DFT results

the gas-phase dissociative electron attachment e⁻ + CFCl2I → CCl2I + F⁻
functional: CCSD(T)//ωB97X-D3(BJ)
remark: not checked against measurements
thermochemical threshold E<sub>th</sub>(0 K): 1.05 eV

dissociative electron capture by C<sub>2</sub>F<sub>5</sub>CN in the gas phase giving C<sub>2</sub>F<sub>5</sub> + CN⁻, parent molecule: pentafluoropropionitrile
functional: r²SCAN-D4//ωB97X-D3(BJ)
remark: not checked against measurements
thermochemical threshold E<sub>th</sub>(0 K): 0.74 eV

gas-phase ion-pair formation e⁻ + SiMe3F → SiMe2F⁺ + CH3⁻ + e⁻
functional: ωB97M-V//ωB97X-D3(BJ)
remark: not checked against measurements
thermochemical threshold E<sub>th</sub>(0 K): 10.67 eV

gas-phase electron-impact dissociative ionization RuCl2Br + e⁻ → Br⁺ + RuCl2 + 2e⁻
functional: PBE0-D3(BJ)//ωB97X-D3(BJ)
remark: not checked against measurements
thermochemical threshold E<sub>th</sub>(0 K): 13.74 eV

gas-phase dissociative electron attachment e⁻ + Si(nPr)Cl3 → Si(nPr)Cl2⁻ + Cl
functional: ωB97M-V//ωB97X-D3(BJ)
remark: not checked against measurements
thermochemical threshold E<sub>th</sub>(0 K): 2.57 eV

dissociative electron capture by GaH(OH)<sub>2</sub> in the gas phase giving GaH(OH) + OH⁻
functional: PBE0-D3(BJ)//ωB97X-D3(BJ)
remark: not checked against measurements
thermochemical threshold E<sub>th</sub>(0 K): 2.73 eV

gas-phase dissociative ionization e⁻ + MoCp2H2 → MoCp2H + H⁺ + 2 e⁻
functional: ωB97M-V//ωB97X-D3(BJ)
remark: not checked against measurements
thermochemical threshold E<sub>th</sub>(0 K): 16.22 eV

gas-phase dissociative electron attachment e⁻ + Nb(NtBu)H2 → NbH2 + NtBu⁻
functional: PBE0-D3(BJ)//ωB97X-D3(BJ)
remark: not checked against measurements
thermochemical threshold E<sub>th</sub>(0 K): 5.29 eV

electron-impact fragmentation of CoH(CO)<sub>4</sub> gas into the cation Co(CO)<sub>4</sub>⁺ and the atomic anion H⁻
functional: ωB97M-V//ωB97X-D3(BJ)
remark: not checked against measurements; far from the other functionals; the double hybrid and the other functionals disagree; a ground state's spin is unsure
thermochemical threshold E<sub>th</sub>(0 K): 8.75 eV

gas-phase ion-pair dissociation e⁻ + WOBr4 → WBr4⁺ + O⁻ + e⁻
functional: r²SCAN-D4//ωB97X-D3(BJ)
remark: not checked against measurements
thermochemical threshold E<sub>th</sub>(0 K): 12.34 eV

electron-impact fragmentation of C<sub>2</sub>F<sub>5</sub>COF gas into the cation CF<sub>3</sub>CFCFO⁺ and the atomic anion F⁻, parent molecule: pentafluoropropionyl fluoride
functional: B2GP-PLYP-D3(BJ)//ωB97X-D3(BJ)
remark: not checked against measurements
thermochemical threshold E<sub>th</sub>(0 K): 11.41 eV

gas-phase dissociative ionization e⁻ + GaMe2(OSiMe3) → GaMe(OSiMe3)⁺ + CH3 + 2 e⁻
functional: ωB97M-V//ωB97X-D3(BJ)
remark: not checked against measurements
thermochemical threshold E<sub>th</sub>(0 K): 9.48 eV

gas-phase dissociative electron attachment e⁻ + AlH3(PMe3) → AlH3⁻ + PMe3
functional: ωB97M-V//ωB97X-D3(BJ)
remark: not checked against measurements
thermochemical threshold E<sub>th</sub>(0 K): 0.81 eV

gas-phase dissociative ionization e⁻ + Hmmp → CH3OCHC(CH3)2OH + H⁺ + 2 e⁻, parent molecule: 1-methoxy-2-methyl-2-propanol
functional: CCSD(T)//ωB97X-D3(BJ)
thermochemical threshold E<sub>th</sub>(0 K): 17.70 eV

the gas-phase dissociative electron attachment e⁻ + InH(NEt2) → InH⁻ + NEt2
functional: CCSD(T)//ωB97X-D3(BJ)
remark: not checked against measurements
thermochemical threshold E<sub>th</sub>(0 K): 0.81 eV

the gas-phase dissociative electron attachment e⁻ + CuCp(PMe3) → Cu(PMe3) + Cp⁻
functional: r²SCAN-D4//ωB97X-D3(BJ)
remark: not checked against measurements
thermochemical threshold E<sub>th</sub>(0 K): 2.00 eV